Simulation summary

| crystal | space group | case | method | formation energy from the elements [eV/atom] | experiment |
|---|---|---|---|---|---|
| W2NiCu | I-4m2 | - | r2SCAN meta-GGA | 0.35 | - |
| NbAuSn$_2$ | P6/mmm | - | r2SCAN meta-GGA | 0.04 | - |
| MnFe$_4$C$_3$ | Cmcm | - | r2SCAN meta-GGA | 0.26 | - |
| Cu$_3$FeSc$_4$O$_9$ | P-6m2 | - | r2SCAN+U | -2.71 | - |
| Mo$_2$SiO$_5$ | P-1 | - | r2SCAN meta-GGA | -2.25 | - |
| Hg$_2$OS | P2$_1$/c | - | r2SCAN+rVV10 | -0.56 | - |
| Co2Ga3 | I4/mmm | - | r2SCAN meta-GGA | -0.11 | - |
| Sn$_{35}$Si$_{32}$Bi$_{10}$ | P3 | no spin | r2SCAN meta-GGA | 0.06 | - |
| NbNi$_3$Se$_5$ | P2$_1$/m | - | r2SCAN+rVV10 | -0.53 | - |
| aluminum selenide | Pmmn | no spin | r2SCAN+rVV10 | -0.97 | Al2Se3 (phase not stated): formation enthalpy -135 kcal/mol (298 K) |
| La$_2$Zn$_2$BN$_3$ | Cmcm | - | r2SCAN meta-GGA | -1.05 | - |
| PtTiF$_7$ | C2/c | - | HSE06+D3 | -2.44 | - |
| Li$_4$HgNiO$_3$ | P4/mmm | - | r2SCAN meta-GGA | -1.45 | - |
| NiTi$_2$NbN$_5$ | P-6m2 | - | r2SCAN meta-GGA | -0.90 | - |
| V3Ni6ZnGa2 | P-3m1 | - | r2SCAN meta-GGA | -0.26 | - |
| CoMn$_2$O$_5$ | P-1 | - | r2SCAN+U | -1.73 | - |